First-principles data

* hydroxylated (101) surface of α-cristobalite SiO2, 4.9 OH nm⁻², all single silanols, reaction O-Mn(EtCp)* + H2O + H2O → O-Mn(OH)* + EtCpH + H2O (co-reactant's ligand exchange; following O-H* + Mn(EtCp)2 → O-Mn(EtCp)* + EtCpH; the grafted Mn is bonded to one O and one OH of the surface), 1.63 nm² surface cell: transition-state theory on RPBE//r2SCAN+rVV10 (remark: r2SCAN+rVV10 missed its lab check on barriers) log10 of the rate coefficient in s⁻¹ for crossing the barrier out of the adsorbed state at 100 °C 0.6, log10 of the rate coefficient in s⁻¹ for crossing the barrier out of the adsorbed state at 200 °C 3.0, log10 of the rate coefficient in s⁻¹ for crossing the barrier out of the adsorbed state at 300 °C 4.6, log10 of the rate coefficient in s⁻¹ for crossing the barrier out of the adsorbed state at 400 °C 5.7
* bare β-Si3N4(0001), reaction ZrCp(NMe2)3 → Zr(C5H5)(NMe2)2* + NMe2* (dissociative adsorption), 1.50 nm² cell: transition-state theory on rev-vdW-DF2//r2SCAN+rVV10 (remark: r2SCAN+rVV10 missed its lab check on barriers) common logarithm of the rate coefficient in s⁻¹ for reaction from the adsorbed state at T = 100 °C -2.8, common logarithm of the rate coefficient in s⁻¹ for reaction from the adsorbed state at T = 200 °C 0.4, common logarithm of the rate coefficient in s⁻¹ for reaction from the adsorbed state at T = 300 °C 2.6, common logarithm of the rate coefficient in s⁻¹ for reaction from the adsorbed state at T = 400 °C 4.1
* bare Ti(0001) facet, reaction H2O → OH* + H* (dissociative adsorption), 1.19 nm² surface cell: transition-state theory on RPBE//r2SCAN+rVV10 (remark: r2SCAN+rVV10 missed its lab check on barriers; its electronic state is in doubt; r2SCAN+rVV10's magnetism here may be an artefact) log10 of the rate coefficient in s⁻¹ for crossing the barrier out of the adsorbed state at 100 °C 9.8, log10 of the rate coefficient in s⁻¹ for crossing the barrier out of the adsorbed state at 200 °C 10.2, log10 of the rate coefficient in s⁻¹ for crossing the barrier out of the adsorbed state at 300 °C 10.5, log10 of the rate coefficient in s⁻¹ for crossing the barrier out of the adsorbed state at 400 °C 10.7
* Si0.5Ge0.5(100)-(2×1), with one Cl on each dimer atom, etch step (*Si)SiCl3 → *SiCl + SiCl2(g) (SiCl2 leaving; once the site has reacted with 2 Cl2), at the Si that starts bonded to Cl at 2.05, Cl at 2.05, Cl at 2.06 and Si at 2.46 Å, whose 2.06 Å bond breaks, whose 2.46 Å bond breaks, 1.22 nm² cell: transition-state theory on r2SCAN+rVV10 (remark: this method missed its lab check on barriers; includes the strain of a crowded layer; one random arrangement of the alloy; the products lie above the transition state) base-10 logarithm of the rate constant k (s⁻¹) for crossing the activation barrier at 25 °C -0.7, base-10 logarithm of the rate constant k (s⁻¹) for crossing the activation barrier at 250 °C 5.3, base-10 logarithm of the rate constant k (s⁻¹) for crossing the activation barrier at 600 °C 8.4
* bare Pt(111) facet, reaction MoCl5 → MoCl4* + Cl* (dissociative adsorption), 1.07 nm² surface cell: transition-state theory on RPBE//r2SCAN+rVV10 (remark: r2SCAN+rVV10 missed its lab check on barriers; its electronic state is in doubt) log10 of the rate coefficient in s⁻¹ for crossing the barrier out of the adsorbed state at 100 °C 11.9
* hydroxylated bixbyite In2O3(111), OH_br density = 3.4 nm⁻² (br = bridging), reaction OH* + NH3 → NH2* + H2O (surface group's replacement), 1.78 nm² surface cell: transition-state theory on HSE06-D3(BJ)//r2SCAN+rVV10 (remark: not checked against measurements; the barrier may be largely the molecule's release from another site; the products lie above the transition state) log10 of the rate coefficient in s⁻¹ for crossing the barrier out of the adsorbed state at 400 °C 5.7
* OH-terminated α-Al2O3(0001) with a bridging-OH coverage of 15.3 per nm², reaction O-H* + Sb(OEt)3 → O-Sb(OEt)2* + EtOH (first ligand exchange), 1.37 nm² surface cell: transition-state theory on r2SCAN+rVV10 (remark: this method missed its lab check on barriers) log10 of the rate coefficient in s⁻¹ for crossing the barrier out of the adsorbed state at 100 °C 4.4, log10 of the rate coefficient in s⁻¹ for crossing the barrier out of the adsorbed state at 200 °C 6.1, log10 of the rate coefficient in s⁻¹ for crossing the barrier out of the adsorbed state at 300 °C 7.2, log10 of the rate coefficient in s⁻¹ for crossing the barrier out of the adsorbed state at 400 °C 8.0
* GaN(10-10), with one NH2 on each top Ga and one H on each top N, reaction N-H* + TiCl4 → N-TiCl3* + HCl (first ligand exchange), 0.99 nm² cell: transition-state theory on HSE06-D3(BJ)//r2SCAN+rVV10 (remark: r2SCAN+rVV10 missed its lab check on barriers; a higher saddle may lie on the way; the products lie above the transition state; this method's largest rise lies between other states) common logarithm of the rate coefficient in s⁻¹ for reaction from the adsorbed state at T = 100 °C 0.6, common logarithm of the rate coefficient in s⁻¹ for reaction from the adsorbed state at T = 200 °C 3.0, common logarithm of the rate coefficient in s⁻¹ for reaction from the adsorbed state at T = 300 °C 4.6, common logarithm of the rate coefficient in s⁻¹ for reaction from the adsorbed state at T = 400 °C 5.7
* hydroxylated anatase TiO2(001), OH_t density = 4.7 nm⁻² (t = terminal), reaction O-Ti(OtBu)3* + H2O → O-Ti(OH)(OtBu)2* + tBuOH (co-reactant's ligand exchange; following O-H* + Ti(OtBu)4 → O-Ti(OtBu)3* + tBuOH; the grafted Ti is bonded to one O and one OH of the surface), 1.28 nm² surface cell: transition-state theory on RPBE//r2SCAN+rVV10 (remark: r2SCAN+rVV10 missed its lab check on barriers; the products lie above the transition state) log10 of the rate coefficient in s⁻¹ for crossing the barrier out of the adsorbed state at 300 °C 6.5, log10 of the rate coefficient in s⁻¹ for crossing the barrier out of the adsorbed state at 400 °C 7.4
* hydroxylated monoclinic HfO2(-111), with 2.3 terminal OH and 2.3 bridging OH per nm², reaction OH* + H2O2 → OOH* + H2O (surface group's replacement), 1.31 nm² cell: transition-state theory on r2SCAN+rVV10 (remark: not checked against measurements; the barrier may be largely the molecule's release from another site; the products lie above the transition state; the reference surface relaxed to a lower form; the surface rearranged as it relaxed) common logarithm of the rate coefficient in s⁻¹ for reaction from the adsorbed state at T = 100 °C 8.7, common logarithm of the rate coefficient in s⁻¹ for reaction from the adsorbed state at T = 200 °C 9.6, common logarithm of the rate coefficient in s⁻¹ for reaction from the adsorbed state at T = 300 °C 10.1, common logarithm of the rate coefficient in s⁻¹ for reaction from the adsorbed state at T = 400 °C 10.5
* H-terminated Ge(111) (one H per surface Ge atom), etch step (*Ge)GeH3 + HF(g) + H2O(g) → *GeH + GeH3F(g) + H2O(g) (HF breaking the last Ge-Ge back bond, with H2O as the proton's relay), 1.25 nm² surface cell: transition-state theory on HSE06-D3(BJ)//r2SCAN+rVV10 with a ωB97M-V cluster correction (remark: r2SCAN+rVV10 missed its lab check on barriers) common logarithm of the rate coefficient in s⁻¹ for crossing the barrier from the adsorbed state at 25 °C -18.1, common logarithm of the rate coefficient in s⁻¹ for crossing the barrier from the adsorbed state at 250 °C -6.1, common logarithm of the rate coefficient in s⁻¹ for crossing the barrier from the adsorbed state at 600 °C 0.2
* bare (100) facet of ZrN, etch step *Zr + *NH2 + HF(g) → *Zr-F + NH3(g) (HF turning NH2 into NH3; once the site has reacted with 2 HF), 1.36 nm² surface cell: transition-state theory on RPBE//r2SCAN+rVV10 (remark: not checked against measurements) log10 of the unimolecular rate constant in s⁻¹ at 25 °C, adsorbed state to transition state 9.0, log10 of the unimolecular rate constant in s⁻¹ at 250 °C, adsorbed state to transition state 11.0, log10 of the unimolecular rate constant in s⁻¹ at 600 °C, adsorbed state to transition state 12.1
* otherwise unpassivated InN(10-10) surface, reaction SiH3* → SiH2* + H* (decomposition of an adsorbed fragment; the group's H moves to a surface N atom that is two bonds from its site, and its Si atom bonds to a surface In atom that is three or more bonds from its site) at two bonded surface atoms (In-H and N-SiH3), 1.61 nm² surface cell: transition-state theory on rev-vdW-DF2//r2SCAN+rVV10 (remark: r2SCAN+rVV10 missed its lab check on barriers) log₁₀ of the first-order rate constant for barrier crossing at 400 °C, in s⁻¹ 5.2, log₁₀ of the first-order rate constant for barrier crossing at 550 °C, in s⁻¹ 6.6, log₁₀ of the first-order rate constant for barrier crossing at 700 °C, in s⁻¹ 7.5
* clean rutile SnO2(110) surface, etch step *OH + *OH → *O + H2O(g) (H2O forming from OH and a neighbouring OH; once the site has reacted with 2 HBr), 1.29 nm² surface cell: transition-state theory on r2SCAN+rVV10 (remark: not checked against measurements; sensitive to the slab's thickness; the initial surface may have a lower form; the products lie above the transition state) base-10 logarithm of the rate constant k (s⁻¹) for crossing the activation barrier at 25 °C -24.7, base-10 logarithm of the rate constant k (s⁻¹) for crossing the activation barrier at 250 °C -8.3, base-10 logarithm of the rate constant k (s⁻¹) for crossing the activation barrier at 600 °C 0.5
* Si(001)-(2×1) with all other surface sites capped by H, reaction GeH3Cl(g) → GeH3* + Cl* (dissociative adsorption) at neighbouring atoms of two dimers in one row (bare Si and bare Si), 2.36 nm² surface cell: transition-state theory on rev-vdW-DF2//r2SCAN+rVV10 (remark: r2SCAN+rVV10 missed its lab check on barriers) log10 of the rate coefficient in s⁻¹ for crossing the barrier out of the adsorbed state at 1000 °C 11.9
* otherwise unpassivated AlAs(110) surface, reaction Ga(C2H5)2* → GaC2H5* + H* + C2H4(g) (β-hydride elimination; the group's β H atom goes to a surface Al atom that is three or more bonds from its site) at two bonded surface atoms (Al-H and As-Ga(C2H5)2), 1.36 nm² surface cell: transition-state theory on ωB97M-V//r2SCAN+rVV10 (remark: not checked against measurements) log₁₀ of the first-order rate constant for barrier crossing at 400 °C, in s⁻¹ 2.0, log₁₀ of the first-order rate constant for barrier crossing at 550 °C, in s⁻¹ 3.9, log₁₀ of the first-order rate constant for barrier crossing at 700 °C, in s⁻¹ 5.3
* bare Al(111) facet, reaction W(CO)5* → W(CO)4* + CO* (further dissociation; following W(CO)6 → W(CO)5* + CO*; the grafted W is bonded to three Al of the surface), 1.10 nm² surface cell: transition-state theory on RPBE//r2SCAN+rVV10 (remark: not checked against measurements) log₁₀ of the first-order rate constant for barrier crossing at 100 °C, in s⁻¹ 4.1, log₁₀ of the first-order rate constant for barrier crossing at 200 °C, in s⁻¹ 6.0, log₁₀ of the first-order rate constant for barrier crossing at 300 °C, in s⁻¹ 7.2, log₁₀ of the first-order rate constant for barrier crossing at 400 °C, in s⁻¹ 8.1
* clean GaSb(110), reaction Zn(C2H5)2(g) → ZnC2H5* + C2H5* (dissociative adsorption; ZnC2H5 goes to the Sb atom and C2H5 to the Ga atom) at two bonded surface atoms (bare Ga and bare Sb), 1.58 nm² cell: transition-state theory on ωB97M-V//r2SCAN+rVV10 (remark: r2SCAN+rVV10 missed its lab check on barriers) log10 of the rate coefficient in s⁻¹ for crossing the barrier out of the adsorbed state at 400 °C 11.0, log10 of the rate coefficient in s⁻¹ for crossing the barrier out of the adsorbed state at 550 °C 11.2, log10 of the rate coefficient in s⁻¹ for crossing the barrier out of the adsorbed state at 700 °C 11.3
* amorphous InGaZnO4 with 6.9 OH per nm², reaction O-InEt2* + H2O → O-InEt(OH)* + C2H6 (co-reactant's ligand exchange; following O-H* + InEt3 → O-InEt2* + C2H6; the grafted In is bonded to two O of the surface), 1.16 nm² cell: transition-state theory on HSE06-D3(BJ)//r2SCAN+rVV10 (remark: r2SCAN+rVV10 missed its lab check on barriers; one patch of a glass that a learned potential made; other bonds change too; the barrier may be largely the molecule's release from another site) common logarithm of the rate coefficient in s⁻¹ for reaction from the adsorbed state at T = 300 °C 1.2, common logarithm of the rate coefficient in s⁻¹ for reaction from the adsorbed state at T = 400 °C 2.8
* defective α-AlF3(01-12) surface with one AlF3 added as an ad-unit, ligand transfer F* + TiCl4 → Cl* + TiFCl3, which hands Cl to the added Al atom (originally bonded to 5 F; already with 1 Cl in place of as many F), 1.92 nm² surface cell: transition-state theory on r2SCAN+rVV10 (remark: this method missed its lab check on barriers; a higher saddle may lie on the way; a lower path may exist; the barrier may be largely the molecule's release from another site; the products lie above the transition state) log10 of the unimolecular rate constant in s⁻¹ at 150 °C, adsorbed state to transition state -7.1, log10 of the unimolecular rate constant in s⁻¹ at 250 °C, adsorbed state to transition state -2.8, log10 of the unimolecular rate constant in s⁻¹ at 350 °C, adsorbed state to transition state 0.1
* bare ZrO2(-111) in the monoclinic phase, reaction TiCl3* → TiCl2* + Cl* (further dissociation; following TiCl4 → TiCl3* + Cl*; the grafted Ti is bonded to two O of the surface), 1.33 nm² surface cell: transition-state theory on r2SCAN+rVV10 (remark: not checked against measurements) log₁₀ of the first-order rate constant for barrier crossing at 100 °C, in s⁻¹ 11.5, log₁₀ of the first-order rate constant for barrier crossing at 200 °C, in s⁻¹ 11.7, log₁₀ of the first-order rate constant for barrier crossing at 300 °C, in s⁻¹ 11.8, log₁₀ of the first-order rate constant for barrier crossing at 400 °C, in s⁻¹ 11.9
* hydroxylated wurtzite ZnO(10-10) with 3.0 terminal OH, 3.0 bridging OH and 3.0 H2O per nm², reaction O-H* + Si2Cl6 → O-Si(SiCl3)Cl2* + HCl (first ligand exchange; SiCl3 = trichlorosilyl), 1.34 nm² surface cell: transition-state theory on rev-vdW-DF2//r2SCAN+rVV10 (remark: r2SCAN+rVV10 missed its lab check on barriers; a barrierless path may exist; a lower path may exist; a more strongly bound state lies off this path) log10 of the rate coefficient in s⁻¹ for crossing the barrier out of the adsorbed state at 100 °C 7.3, log10 of the rate coefficient in s⁻¹ for crossing the barrier out of the adsorbed state at 200 °C 8.5, log10 of the rate coefficient in s⁻¹ for crossing the barrier out of the adsorbed state at 300 °C 9.2, log10 of the rate coefficient in s⁻¹ for crossing the barrier out of the adsorbed state at 400 °C 9.7
* clean GaN(10-10), reaction NH3(g) → NH2* + H* (dissociative adsorption; NH2 goes to the Sc atom and H to the N atom) at two bonded surface atoms (bare Sc and bare N), 1.32 nm² cell: transition-state theory on HSE06-D3(BJ)//r2SCAN+rVV10 (remark: r2SCAN+rVV10 missed its lab check on barriers) log10 of the rate coefficient in s⁻¹ for crossing the barrier out of the adsorbed state at 700 °C 10.0, log10 of the rate coefficient in s⁻¹ for crossing the barrier out of the adsorbed state at 900 °C 10.5, log10 of the rate coefficient in s⁻¹ for crossing the barrier out of the adsorbed state at 1100 °C 10.9